Calculated properties

optB88-vdW//rev-vdW-DF2 predicts that Ni(tmeda)Cl2* + Al(CH3)2* → Ni(tmeda)Cl* + Al(CH3)2Cl* on the Al/Ni-terminated NiAl(110) surface (tmeda: tetramethylethylenediamine) (remark: the same calculation in rev-vdW-DF2 missed its lab check; only an estimate, as no saddle converged; further bonds break past the saddle; the top lies below the separated reactants or products) has an activation barrier from the separately adsorbed reactants of -0.03 eV.